DFT results

At the r2SCAN0 level, monoclinic K4Bi3SbS4Se4 (Cm, No. 8) (remark: doubtful: it includes the strain energy of another functional's geometry) shows an E_mix (ref. KBiSSe and KSbSSe, both Cm) of 1.461 meV per atom.